First-principles data

single Cl atom inserted into amorphous TiN, ensemble average over cells, tunneling effects ignored
functional: RPBE + harmonic transition-state theory on rescaled r²SCAN geometries and vibrations
remark: not checked against measurements; the glass itself settled at a site, which makes this unsure; a most stable site has a host atom moved to another place, and a lower one may have been missed; one hop may have a higher saddle; an unconverged hop may be higher; mostly host atoms move at a saddle, so the prefactor is poor; a site's energy may be too low, if the glass itself settled; the chain of hops may not join up in DFT; for H in metallic glasses such barriers are mostly above the measured ones; a learned potential made the glass; may be off by several orders of magnitude
decadic logarithm of the 25 °C diffusion constant in m²/s: -71.4
decadic logarithm of the 100 °C diffusion constant in m²/s: -58.5
decadic logarithm of the 400 °C diffusion constant in m²/s: -35.6

Ni₂Al₃ in #164, Pᵢ diffusion, stable site: P in place of Al, Al pushed out, slowest path, the [001] direction
functional: r²SCAN+rVV10 + harmonic transition-state theory on rescaled r²SCAN geometries and vibrations
remark: not checked against measurements; one saddle of the network is mostly a move of host atoms, with an assumed prefactor; most of the impurity would be trapped at vacancies, so a measured diffusivity would be lower
common logarithm of the diffusion constant in m² s⁻¹ at 100 °C: -43.7
common logarithm of the diffusion constant in m² s⁻¹ at 400 °C: -26.6
common logarithm of the diffusion constant in m² s⁻¹ at 800 °C: -18.7
diffusion Ea (local Arrhenius slope, 400 °C): 2.83 eV
log₁₀ of the diffusivity prefactor in m²/s at 400 °C: -5.4

TaN in #187, Sᵢ diffusion, direction of highest diffusivity, parallel to the (001) plane, at equilibrium S replaces one N and pushes it off its site
functional: RPBE + harmonic transition-state theory on rescaled r²SCAN geometries and vibrations
remark: not checked against measurements; the small cell strains the interstitial, raising its energy; the small cell strains the saddle, raising its energy; a lower path may have been missed; most of the impurity would be trapped at vacancies, so a measured diffusivity would be lower
common logarithm of the diffusion constant in m² s⁻¹ at 100 °C: -66.7
common logarithm of the diffusion constant in m² s⁻¹ at 400 °C: -40.0
common logarithm of the diffusion constant in m² s⁻¹ at 800 °C: -27.7
diffusion Ea (local Arrhenius slope, 400 °C): 4.44 eV
log₁₀ of the diffusivity prefactor in m²/s at 400 °C: -6.8

NiAl in #221, Heᵢ diffusion
functional: r²SCAN+rVV10 + harmonic transition-state theory on rescaled r²SCAN geometries and vibrations
remark: not checked against measurements; rough, as the barrier is comparable to kT; most of the impurity would be trapped at vacancies, so a measured diffusivity would be lower
common logarithm of the diffusion constant in m² s⁻¹ at 100 °C: -7.3
common logarithm of the diffusion constant in m² s⁻¹ at 400 °C: -7.1
common logarithm of the diffusion constant in m² s⁻¹ at 800 °C: -7.0
diffusion Ea (local Arrhenius slope, 400 °C): 0.04 eV
log₁₀ of the diffusivity prefactor in m²/s at 400 °C: -6.8

Mo₂C in #60, Sᵢ diffusion, stable site: S in place of C, C pushed out, slowest path, the [010] direction
functional: r²SCAN+rVV10 + harmonic transition-state theory on rescaled r²SCAN geometries and vibrations
remark: not checked against measurements; the lowest interstitial has a host atom off its site, which may take a high barrier to reach; in the undisturbed crystal it would dissolve less, bind to vacancies more strongly and perhaps move faster; one saddle of the network is mostly a move of host atoms, with an assumed prefactor; most of the impurity would be trapped at vacancies, so a measured diffusivity would be lower; reaching this path from the most stable site may cost more
common logarithm of the diffusion constant in m² s⁻¹ at 100 °C: -41.3
common logarithm of the diffusion constant in m² s⁻¹ at 400 °C: -26.0
common logarithm of the diffusion constant in m² s⁻¹ at 800 °C: -18.9
diffusion Ea (local Arrhenius slope, 400 °C): 2.53 eV
log₁₀ of the diffusivity prefactor in m²/s at 400 °C: -7.0

Co in P63/mmc, S migration by the interstitial mechanism, ferromagnetic, in the slowest direction, along [001]
functional: RPBE + harmonic transition-state theory
remark: not checked against measurements; most of the impurity would be trapped at vacancies, so a measured diffusivity would be lower
common logarithm of the diffusion constant in m² s⁻¹ at 100 °C: -18.1
common logarithm of the diffusion constant in m² s⁻¹ at 400 °C: -13.3
common logarithm of the diffusion constant in m² s⁻¹ at 800 °C: -11.1
diffusion Ea (local Arrhenius slope, 400 °C): 0.80 eV
log₁₀ of the diffusivity prefactor in m²/s at 400 °C: -7.3

Fe in #229, Bᵢ diffusion, ferromagnetic state
functional: RPBE + harmonic transition-state theory
remark: this method missed its lab check on diffusivities; most of the impurity would be trapped at vacancies, so a measured diffusivity would be lower
common logarithm of the diffusion constant in m² s⁻¹ at 100 °C: -15.7
common logarithm of the diffusion constant in m² s⁻¹ at 400 °C: -11.7
common logarithm of the diffusion constant in m² s⁻¹ at 800 °C: -9.8
diffusion Ea (local Arrhenius slope, 400 °C): 0.67 eV
log₁₀ of the diffusivity prefactor in m²/s at 400 °C: -6.7

IrO2 in P42/mnm, B migration by the interstitial mechanism, in the slowest direction, within the (001) plane
functional: r²SCAN+rVV10 + harmonic transition-state theory on rescaled r²SCAN geometries and vibrations
remark: not checked against measurements; most of the impurity would be trapped at vacancies, so a measured diffusivity would be lower
common logarithm of the diffusion constant in m² s⁻¹ at 100 °C: -46.5
common logarithm of the diffusion constant in m² s⁻¹ at 400 °C: -28.4
common logarithm of the diffusion constant in m² s⁻¹ at 800 °C: -20.0
diffusion Ea (local Arrhenius slope, 400 °C): 3.00 eV
log₁₀ of the diffusivity prefactor in m²/s at 400 °C: -5.9

ZrB₂ in #191, Fᵢ diffusion, along [001], the slowest diffusion direction
functional: PBEsol + harmonic transition-state theory on rescaled r²SCAN geometries and vibrations
remark: not checked against measurements; most of the impurity would be trapped at vacancies, so a measured diffusivity would be lower
common logarithm of the diffusion constant in m² s⁻¹ at 100 °C: -25.3
common logarithm of the diffusion constant in m² s⁻¹ at 400 °C: -16.4
common logarithm of the diffusion constant in m² s⁻¹ at 800 °C: -12.3
diffusion Ea (local Arrhenius slope, 400 °C): 1.47 eV
log₁₀ of the diffusivity prefactor in m²/s at 400 °C: -5.3

MoN in #62, Clᵢ diffusion, Cl on the N site with that atom kicked out in the ground state, along the fastest diffusion direction, [010]
functional: r²SCAN+rVV10 + harmonic transition-state theory on rescaled r²SCAN geometries and vibrations
remark: not checked against measurements; the small cell strains the interstitial, raising its energy; the small cell strains the saddle, raising its energy; an unconverged hop may be higher; a lower path may have been missed; most of the impurity would be trapped at vacancies, so a measured diffusivity would be lower
common logarithm of the diffusion constant in m² s⁻¹ at 100 °C: -74.7
common logarithm of the diffusion constant in m² s⁻¹ at 400 °C: -44.5
common logarithm of the diffusion constant in m² s⁻¹ at 800 °C: -30.5
diffusion Ea (local Arrhenius slope, 400 °C): 5.02 eV
log₁₀ of the diffusivity prefactor in m²/s at 400 °C: -6.9

Ti in #194, Nᵢ diffusion, in the (001) plane, along the fastest axis
functional: PBEsol + harmonic transition-state theory on rescaled r²SCAN geometries and vibrations
remark: the same calculation in r2SCAN missed its lab check on diffusivities
common logarithm of the diffusion constant in m² s⁻¹ at 100 °C: -37.4
common logarithm of the diffusion constant in m² s⁻¹ at 400 °C: -23.2
common logarithm of the diffusion constant in m² s⁻¹ at 800 °C: -16.6
diffusion Ea (local Arrhenius slope, 400 °C): 2.36 eV
log₁₀ of the diffusivity prefactor in m²/s at 400 °C: -5.6

single O atom inserted into amorphous VN, begun with parallel moments, mean over cells, no tunneling
functional: PBEsol + harmonic transition-state theory
remark: not checked against measurements; a most stable site has a host atom moved to another place, and a lower one may have been missed; the magnetic state may change with the impurity at a site; the glass itself settled at a site, which makes this unsure; mostly host atoms move at a saddle, so the prefactor is poor; leaves out a cell with no converged saddle; for H in metallic glasses such barriers are mostly above the measured ones; a learned potential made the glass; may be off by several orders of magnitude
decadic logarithm of the 25 °C diffusion constant in m²/s: -53.5
decadic logarithm of the 100 °C diffusion constant in m²/s: -44.0
decadic logarithm of the 400 °C diffusion constant in m²/s: -27.3

W in Pm-3n, I migration by the interstitial mechanism
functional: r²SCAN + harmonic transition-state theory
remark: not checked against measurements; the small cell strains the interstitial, raising its energy; the small cell strains the saddle, raising its energy; most of the impurity would be trapped at vacancies, so a measured diffusivity would be lower
common logarithm of the diffusion constant in m² s⁻¹ at 100 °C: -17.3
common logarithm of the diffusion constant in m² s⁻¹ at 400 °C: -12.7
common logarithm of the diffusion constant in m² s⁻¹ at 800 °C: -10.6
diffusion Ea (local Arrhenius slope, 400 °C): 0.76 eV
log₁₀ of the diffusivity prefactor in m²/s at 400 °C: -7.0

ZrSi₂ in #63, Pᵢ diffusion, P on the Si site with that atom kicked out in the ground state, along the fastest diffusion direction, [100]
functional: r²SCAN+rVV10 + harmonic transition-state theory on rescaled r²SCAN geometries and vibrations
remark: not checked against measurements; one saddle of the network is mostly a move of host atoms, with an assumed prefactor; a lower path may have been missed; most of the impurity would be trapped at vacancies, so a measured diffusivity would be lower
common logarithm of the diffusion constant in m² s⁻¹ at 100 °C: -21.2
common logarithm of the diffusion constant in m² s⁻¹ at 400 °C: -14.8
common logarithm of the diffusion constant in m² s⁻¹ at 800 °C: -11.9
diffusion Ea (local Arrhenius slope, 400 °C): 1.06 eV
log₁₀ of the diffusivity prefactor in m²/s at 400 °C: -6.9

single C atom inserted into amorphous Al₆₀Ti₄₀, ensemble average over cells, tunneling effects ignored
functional: r²SCAN + harmonic transition-state theory
remark: not checked against measurements; for H in metallic glasses such barriers are mostly above the measured ones; a learned potential made the glass; may be off by several orders of magnitude
decadic logarithm of the 25 °C diffusion constant in m²/s: -40.4
decadic logarithm of the 100 °C diffusion constant in m²/s: -33.6
decadic logarithm of the 400 °C diffusion constant in m²/s: -21.5

Ta in #136, Hᵢ diffusion, direction of lowest diffusivity, approximately isotropic, no quantum tunneling
functional: r²SCAN+rVV10 + harmonic transition-state theory on rescaled r²SCAN geometries and vibrations
remark: the same calculation in r2SCAN missed its lab check on activation energies
common logarithm of the diffusion constant in m² s⁻¹ at 100 °C: -13.1
common logarithm of the diffusion constant in m² s⁻¹ at 400 °C: -9.9
common logarithm of the diffusion constant in m² s⁻¹ at 800 °C: -8.6
diffusion Ea (local Arrhenius slope, 400 °C): 0.51 eV
log₁₀ of the diffusivity prefactor in m²/s at 400 °C: -6.1

single Cl atom inserted into amorphous Ta₅₀Si₂₀N₃₀, ensemble average over cells, tunneling effects ignored
functional: PBEsol + harmonic transition-state theory on rescaled r²SCAN geometries and vibrations
remark: not checked against measurements; a site's energy may be too low, if the glass itself settled; a most stable site has a host atom moved to another place, and a lower one may have been missed; mostly host atoms move at a saddle, so the prefactor is poor; a lower path may have been missed; the glass itself settled at a site, which makes this unsure; the chain of hops may not join up in DFT; for H in metallic glasses such barriers are mostly above the measured ones; a learned potential made the glass; may be off by several orders of magnitude
decadic logarithm of the 25 °C diffusion constant in m²/s: -73.8
decadic logarithm of the 100 °C diffusion constant in m²/s: -60.4
decadic logarithm of the 400 °C diffusion constant in m²/s: -36.5

Ta₂C in #164, Oᵢ diffusion, in the (001) plane, along the fastest axis
functional: r²SCAN+rVV10 + harmonic transition-state theory on rescaled r²SCAN geometries and vibrations
remark: not checked against measurements; one saddle of the network is mostly a move of host atoms, with an assumed prefactor
common logarithm of the diffusion constant in m² s⁻¹ at 100 °C: -31.0
common logarithm of the diffusion constant in m² s⁻¹ at 400 °C: -20.1
common logarithm of the diffusion constant in m² s⁻¹ at 800 °C: -15.0
diffusion Ea (local Arrhenius slope, 400 °C): 1.82 eV
log₁₀ of the diffusivity prefactor in m²/s at 400 °C: -6.4

RuO₂ in #136, Arᵢ diffusion, along the slowest direction, in the (001) plane
functional: PBEsol + harmonic transition-state theory on rescaled r²SCAN geometries and vibrations
remark: not checked against measurements; run without spin, though r2SCAN would give the crystal moments; the small cell strains the interstitial, raising its energy; most of the impurity would be trapped at vacancies, so a measured diffusivity would be lower; reaching this path from the most stable site may cost more
common logarithm of the diffusion constant in m² s⁻¹ at 100 °C: -26.2
common logarithm of the diffusion constant in m² s⁻¹ at 400 °C: -17.7
common logarithm of the diffusion constant in m² s⁻¹ at 800 °C: -13.7
diffusion Ea (local Arrhenius slope, 400 °C): 1.41 eV
log₁₀ of the diffusivity prefactor in m²/s at 400 °C: -7.1

TiAl in #123, Heᵢ diffusion, ∥ [001], fastest axis
functional: PBEsol + harmonic transition-state theory on rescaled r²SCAN geometries and vibrations
remark: not checked against measurements; run without spin, though r2SCAN would give the crystal moments; most of the impurity would be trapped at vacancies, so a measured diffusivity would be lower
common logarithm of the diffusion constant in m² s⁻¹ at 100 °C: -9.6
common logarithm of the diffusion constant in m² s⁻¹ at 400 °C: -8.2
common logarithm of the diffusion constant in m² s⁻¹ at 800 °C: -7.6
diffusion Ea (local Arrhenius slope, 400 °C): 0.23 eV
log₁₀ of the diffusivity prefactor in m²/s at 400 °C: -6.5

single H atom inserted into amorphous Cu₆₀Zr₄₀, ensemble average over cells, tunneling effects ignored
functional: RPBE + harmonic transition-state theory on rescaled r²SCAN geometries and vibrations
remark: the same calculation in r2SCAN missed its lab check on diffusion barriers; for H in metallic glasses such barriers are mostly above the measured ones; a learned potential made the glass; may be off by several orders of magnitude
decadic logarithm of the 25 °C diffusion constant in m²/s: -18.3
decadic logarithm of the 100 °C diffusion constant in m²/s: -15.9
decadic logarithm of the 400 °C diffusion constant in m²/s: -11.6

Ta₄N₅ in #87, Cᵢ diffusion, via kick-out of N by C, along the fastest diffusion direction, [001]
functional: r²SCAN+rVV10 + harmonic transition-state theory on rescaled r²SCAN geometries and vibrations
remark: not checked against measurements; most of the impurity would be trapped at vacancies, so a measured diffusivity would be lower
common logarithm of the diffusion constant in m² s⁻¹ at 100 °C: -47.3
common logarithm of the diffusion constant in m² s⁻¹ at 400 °C: -28.7
common logarithm of the diffusion constant in m² s⁻¹ at 800 °C: -20.0
diffusion Ea (local Arrhenius slope, 400 °C): 3.10 eV
log₁₀ of the diffusivity prefactor in m²/s at 400 °C: -5.5

Ni2Si in Pnma, S migration by the interstitial mechanism, in the slowest direction, along [001]
functional: r²SCAN+rVV10 + harmonic transition-state theory on rescaled r²SCAN geometries and vibrations
remark: not checked against measurements; the small cell strains the interstitial, raising its energy; the small cell strains the saddle, raising its energy; an unconverged hop may be higher; most of the impurity would be trapped at vacancies, so a measured diffusivity would be lower
common logarithm of the diffusion constant in m² s⁻¹ at 100 °C: -14.5
common logarithm of the diffusion constant in m² s⁻¹ at 400 °C: -11.2
common logarithm of the diffusion constant in m² s⁻¹ at 800 °C: -9.7
diffusion Ea (local Arrhenius slope, 400 °C): 0.54 eV
log₁₀ of the diffusivity prefactor in m²/s at 400 °C: -7.1

HfN in #225, Arᵢ diffusion, resting state: Ar_N + kicked-out N
functional: PBEsol + harmonic transition-state theory on rescaled r²SCAN geometries and vibrations
remark: not checked against measurements; the small cell strains the interstitial, raising its energy; the small cell strains the saddle, raising its energy; one saddle of the network is mostly a move of host atoms, with an assumed prefactor; most of the impurity would be trapped at vacancies, so a measured diffusivity would be lower
common logarithm of the diffusion constant in m² s⁻¹ at 100 °C: -30.6
common logarithm of the diffusion constant in m² s⁻¹ at 400 °C: -20.1
common logarithm of the diffusion constant in m² s⁻¹ at 800 °C: -15.2
diffusion Ea (local Arrhenius slope, 400 °C): 1.74 eV
log₁₀ of the diffusivity prefactor in m²/s at 400 °C: -7.1

HfB₂ in #191, Oᵢ diffusion, ∥ [001], fastest axis
functional: PBEsol + harmonic transition-state theory on rescaled r²SCAN geometries and vibrations
remark: not checked against measurements; most of the impurity would be trapped at vacancies, so a measured diffusivity would be lower
common logarithm of the diffusion constant in m² s⁻¹ at 100 °C: -19.1
common logarithm of the diffusion constant in m² s⁻¹ at 400 °C: -13.2
common logarithm of the diffusion constant in m² s⁻¹ at 800 °C: -10.4
diffusion Ea (local Arrhenius slope, 400 °C): 0.98 eV
log₁₀ of the diffusivity prefactor in m²/s at 400 °C: -5.8

Au in #225, Bᵢ diffusion
functional: r²SCAN + harmonic transition-state theory
remark: this method missed its lab check on diffusivities
common logarithm of the diffusion constant in m² s⁻¹ at 100 °C: -14.6
common logarithm of the diffusion constant in m² s⁻¹ at 400 °C: -10.8
common logarithm of the diffusion constant in m² s⁻¹ at 800 °C: -9.1
diffusion Ea (local Arrhenius slope, 400 °C): 0.63 eV
log₁₀ of the diffusivity prefactor in m²/s at 400 °C: -6.1

ScAl in #221, Arᵢ diffusion
functional: r²SCAN + harmonic transition-state theory
remark: not checked against measurements; the whole cell distorts at a saddle, so it may depend much on the cell's size; most of the impurity would be trapped at vacancies, so a measured diffusivity would be lower
common logarithm of the diffusion constant in m² s⁻¹ at 100 °C: -15.8
common logarithm of the diffusion constant in m² s⁻¹ at 400 °C: -11.5
common logarithm of the diffusion constant in m² s⁻¹ at 800 °C: -9.4
diffusion Ea (local Arrhenius slope, 400 °C): 0.72 eV
log₁₀ of the diffusivity prefactor in m²/s at 400 °C: -6.0

MoSi₂ in #139, Hᵢ diffusion, tunneling neglected, along the fastest diffusion direction, which lies in the (001) plane
functional: RPBE + harmonic transition-state theory on rescaled r²SCAN geometries and vibrations
remark: not checked against measurements
common logarithm of the diffusion constant in m² s⁻¹ at 100 °C: -11.3
common logarithm of the diffusion constant in m² s⁻¹ at 400 °C: -8.9
common logarithm of the diffusion constant in m² s⁻¹ at 800 °C: -7.8
diffusion Ea (local Arrhenius slope, 400 °C): 0.39 eV
log₁₀ of the diffusivity prefactor in m²/s at 400 °C: -6.0

TaSi2 in P6222, P migration by the interstitial mechanism, on the way P takes a site of Si and pushes that atom out, in the slowest direction, within the (001) plane
functional: r²SCAN + harmonic transition-state theory
remark: not checked against measurements; one saddle of the network is mostly a move of host atoms, with an assumed prefactor; most of the impurity would be trapped at vacancies, so a measured diffusivity would be lower
common logarithm of the diffusion constant in m² s⁻¹ at 100 °C: -18.8
common logarithm of the diffusion constant in m² s⁻¹ at 400 °C: -13.1
common logarithm of the diffusion constant in m² s⁻¹ at 800 °C: -10.5
diffusion Ea (local Arrhenius slope, 400 °C): 0.94 eV
log₁₀ of the diffusivity prefactor in m²/s at 400 °C: -6.1

NiSi in #62, Bᵢ diffusion, along [001], the slowest diffusion direction
functional: r²SCAN + harmonic transition-state theory
remark: not checked against measurements; the barrier for three-dimensional diffusion is at rougher settings; one hop wasn't confirmed by a DFT saddle, so a barrier may be higher; most of the impurity would be trapped at vacancies, so a measured diffusivity would be lower
common logarithm of the diffusion constant in m² s⁻¹ at 100 °C: -20.8
common logarithm of the diffusion constant in m² s⁻¹ at 400 °C: -14.3
common logarithm of the diffusion constant in m² s⁻¹ at 800 °C: -11.3
diffusion Ea (local Arrhenius slope, 400 °C): 1.08 eV
log₁₀ of the diffusivity prefactor in m²/s at 400 °C: -6.2

Ta₂AlC in #194, Clᵢ diffusion, in the (001) plane, along the fastest axis
functional: PBEsol + harmonic transition-state theory on rescaled r²SCAN geometries and vibrations
remark: not checked against measurements
common logarithm of the diffusion constant in m² s⁻¹ at 100 °C: -35.1
common logarithm of the diffusion constant in m² s⁻¹ at 400 °C: -22.1
common logarithm of the diffusion constant in m² s⁻¹ at 800 °C: -16.0
diffusion Ea (local Arrhenius slope, 400 °C): 2.17 eV
log₁₀ of the diffusivity prefactor in m²/s at 400 °C: -5.9

TiAlN₂ in #141, Brᵢ diffusion, direction of highest diffusivity, parallel to the (001) plane, at equilibrium Br replaces one N and pushes it off its site
functional: r²SCAN + harmonic transition-state theory
remark: not checked against measurements; the small cell strains the interstitial, raising its energy; the small cell strains the saddle, raising its energy; one saddle of the network is mostly a move of host atoms, with an assumed prefactor; a lower path may have been missed; most of the impurity would be trapped at vacancies, so a measured diffusivity would be lower
common logarithm of the diffusion constant in m² s⁻¹ at 100 °C: -62.8
common logarithm of the diffusion constant in m² s⁻¹ at 400 °C: -38.2
common logarithm of the diffusion constant in m² s⁻¹ at 800 °C: -26.8
diffusion Ea (local Arrhenius slope, 400 °C): 4.09 eV
log₁₀ of the diffusivity prefactor in m²/s at 400 °C: -7.6